First-principles data

1. monoclinic hafnia in P21/c, no. 14, pair made of a missing O atom and Hf-site Nb (VO–NbHf), charge 0, spin 1/2, on the O site with 4 Hf at a mean 2.20 Å, about C1 symmetry, nucleus: Hf with 6 O at 2.02 to 2.26 Å, 3.33 Å from the atom with the most spin: PBEsol on HSE06 geometries (remark: hardly checked against measurements for such a metal; the isotropic part lacks core polarization) ¹⁷⁷Hf Fermi contact hyperfine interaction -7.83 MHz, dipolar ¹⁷⁷Hf hyperfine coupling constant T (A∥ = a_iso + 2T) -1.21 MHz
2. reaction Ti(CH3)Cl3* → TiCl3* + CH3* on Al-terminated γ-TiAl(110) precovered with 17.5 Al per nm², in-plane cell area 1.37 nm²: rev-vdW-DF2 (remark: this method missed its lab check on clean surfaces' barriers; the path may rise further; only an estimate, as no saddle converged) energy barrier for the surface reaction from the adsorbed initial state 0.08 eV, transition-state energy relative to the gas-phase reactant -0.38 eV
3. decomposition of surface-bound Ir(CH2CHCH2)3 to surface-bound Ir(CH2CHCH2)2(CH2CHCH) and H on Ir(111) with 1.9 coadsorbed CH2CHCH2 per nm², in-plane cell area 1.61 nm²: optB88-vdW//rev-vdW-DF2 (remark: the same calculation in rev-vdW-DF2 missed its lab check on clean surfaces' barriers; any barrier to entering the layer is left out) transition-state energy relative to the gas-phase reactant -0.38 eV
4. titanium trialuminide in I4/mmm, no. 139, Ru diffusion by exchange with a vacancy, begun from Ru on an Al site and an Al vacancy, lowest pair configuration with Ru relocated to an Ti site: r2SCAN (remark: this method missed its lab check; an upper bound) diffusion activation energy at constant vacancy concentration 0.86 eV